Computed values

1. SiH2CH2CHCH2* dissociation to SiHCH2CHCH2* + H* on the NiSi(111) surface exposing both Ni and Si: r2SCAN+rVV10//rev-vdW-DF2 (remark: not checked against measurements; the surface itself rearranges) reaction energy (each species adsorbed separately) -0.76 eV
2. amorphous InGaZnO4 of low density (5.24 g/cm³), Zn atom (neighbours O at 1.88, 1.90 and 1.91 Å; nearest metal Zn at 2.79 Å; 2.65 Å from the defect) at an O vacancy (charge +2; the missing O was bonded to 1 In, 1 Ga and 1 Zn; nearest metals In at 2.2 Å, Zn at 2.7 Å, Ga at 2.8 Å, Zn at 3.0 Å and Zn at 3.2 Å): HSE06 on r2SCAN geometries (remark: such values missed their lab check; a learned potential made the glass) quadrupole coupling C_Q of ⁶⁷Zn 49.5 MHz, field-gradient asymmetry η 0.22
3. (101) surface of α-cristobalite SiO2 with a single-silanol density of 4.9 nm⁻², N atom (in C6H20HfLaN3O2; bonded to 2 C, Hf and La) of the adsorbed product of the step La-O-H* + Hf(NMe2)4 → La-O-Hf(NMe2)3* + HNMe2 (earlier: LaCp3 binds at O-H and loses Cp as CpH, then H2O replaces the grafted group's Cp with OH, releasing CpH (twice)), adsorbate coverage of 0.61 per nm²: r2SCAN+rVV10 (remark: the product may have lower forms) bond length N-C 1.46 Å, bond length N-Hf 2.14 Å, bond length N-La 2.77 Å, height above the adsorbate-free surface's top heavy atom 3.2 Å
4. monoclinic ZrO2 in P21/c, Nb on Zr's site: HSE06 (remark: this method missed its lab check on levels) zero phonon line (hole capture at charge 0) 3.85 eV, relaxation energy (hole capture at charge 0) 0.92 eV, mean phonon energy (hole capture at charge 0) 79 meV, lower bound on the Huang Rhys factor (hole capture at charge 0) 11.6, classical barrier to nonradiative capture (hole capture at charge 0) 2.34 eV, emission peak if radiative (hole capture at charge 0) 2.93 eV
5. chlorinated m-HfO2(-111) with 2.3 terminal and 6.9 bridging Cl per nm², etch step *HfCl3 + HF(g) → *HfCl3-F + H (on 1 O) (HF splitting its H-F bond), lateral cell area of 1.31 nm²: ωB97M-V//r2SCAN+rVV10 (remark: not checked against measurements; includes the strain of a crowded layer) activation barrier (from the adsorbed state) 1.16 eV, transition-state energy (relative to the separated reactants) 0.82 eV, reverse barrier 0.39 eV
6. the Σ37 (743)[-111] symmetric tilt grain boundary in bcc Mo: r2SCAN (remark: this method missed its lab check) grain boundary energy 1.596 J/m², excess volume per area 0.15 Å
7. gas-phase reaction NbO(OtBu)3 → NbO(OtBu)2 + OtBu: CCSD(T)//PBE0-D3(BJ) (remark: not checked against measurements) bond dissociation enthalpy at 298 K 472.2 kJ/mol
8. substoichiometric polar Pca2_1 Hf0.5Zr0.5O2 with uncompensated oxygen vacancies occupying 3.12% of the O sublattice, coherently strained (001) film, 0% biaxial, disorder represented by one Hf16Zr16O62 quasirandom cell, single ferroelectric domain, 1-axis long, 3-axis parallel to the fluorite-referenced polarization: LDA (remark: not checked against measurements) elastic constant C11 406 GPa, elastic constant C22 387 GPa, elastic constant C33 343 GPa, elastic constant C23 128 GPa, elastic constant C13 129 GPa, elastic constant C12 171 GPa